Computed values

NbN (niobium nitride) [Fm-3m, No. 225] (fully relaxed (111)[-1-12] shear deformation) was studied in r²SCAN (remark: in r2SCAN the structure is unstable, or nearly so, even before it's strained), where its shear modulus G at small strain equals 133 GPa.
the reaction Al(N(CH3)2)(hfac)* → Al(hfac)* + N(CH3)2* on Al/Cu-terminated θ-CuAl2(101) (hfac: hexafluoroacetylacetonate) was studied in rev-vdW-DF2 (remark: this method puts whole depositions too far uphill), where its ΔrE for separately adsorbed species equals 0.58 eV.
Within r2SCAN on HSE06 geometries, an Ag atom occupying a Si lattice site in β-silicon nitride (charge -2, spin 1/2, about Cs symmetry, nucleus: Si with 4 N at 1.67 to 1.74 Å, 3.06 Å from the atom with the most spin) is found to have a ∫(ρ↑ − ρ↓) dV over the atom's Voronoi cell of 0.009 electrons.
a near-interface Ge dangling bond with three Ge–Si back bonds in the SiO2/unstrained Si0.75Ge0.25(001) system (0.5 Å into the Si0.75Ge0.25 from interface 2, total charge 0, reaction: Ge• + HF → Ge-F + H) was studied in LC-ωPBE (remark: one path at one site in one model; the released atom ends up bonded, not free; not checked against measurements), where its EIS relative to neutral DB + HF(g) equals 0.01 eV and its transition-state energy, ETS, with the bare neutral dangling bond and HF in the gas phase as the energy zero equals 1.47 eV.
Within HSE06-D3(BJ)//r2SCAN+rVV10, the etch step *InF3 + *O + HF(g) + HF(g) → *InF3-F + *O-H + HF(g) (HF splitting its H-F bond over InF3 and O, with a second HF as the proton's relay) on fluorinated (111) surface of bixbyite In2O3 (10.1 F per nm²) (at a site with one In that starts bonded to O at 2.09, O at 2.17, O at 2.29, F at 2.11, F at 2.16 and F at 2.24 Å, 1.78 nm² cell) (remark: one edge is a state of the slab's back; the saddle covers only a later part of the step; the surface has many forms, and lower ones may exist) is found to have a calculated E_gap (thin slab, incl. surface states, TS) of 2.52 eV.
the ligand redistribution WOF4(g) + GeH4(g) → WH(O)F3(g) + GeH3F(g) was studied in r2SCAN-D4//ωB97X-D3(BJ) (remark: not checked against measurements), where its ΔH‡ (298 K, singlet path, vs. separated reactants) equals 106.7 kJ/mol.
Within r2SCAN with HSE06 band edges, an Au atom occupying a B lattice site in BN (boron nitride) [F-43m, No. 216] (growth conditions chosen to minimise the dopant's formation energy, chemical potentials of 0 eV (Au) and -1.6 eV (B) referenced to the elements) (remark: not converged with the cell's size; an unsure finite-size correction; not checked against measurements) is found to have a formation energy at the VBM for charge state +2 of 11.12 eV.
Within r2SCAN with HSE06 band edges, a Fe atom occupying an Al lattice site in InAl3As4 [P-43m, No. 215] (chemically ordered alloy) (remark: such peaks were too low in GaN; this method missed its lab check on levels) is found to have an emission peak energy for radiative electron capture in charge state 0 of 0.95 eV.